Computed values

Q: What does AMSET without the carriers' screening of phonons (r2SCAN's bands fitted to HSE06's, with spin-orbit coupling) give for orthorhombic RbGe$_{3}$As$_{3}$ (space group Pnma)?
A: The hole mobility at 600 K (AMSET) is 5 cm² V⁻¹ s⁻¹, the peak thermoelectric power factor (PF) for holes calculated with AMSET at 600 K is 7.7 μW/(cm K²), the p-type Seebeck coefficient S (10¹⁹ cm⁻³, 600 K, AMSET) is 492 μV K⁻¹, the ZT_max (p-type, T = 600 K, κ$_{ph}$ assumed) is 0.37, the hole mobility μ$_{h}$ at 600 K along the second-highest-mobility axis (AMSET) is 5 cm² V⁻¹ s⁻¹ and the Fröhlich scattering rate for holes in the pristine material at 600 K is 184.4 per ps.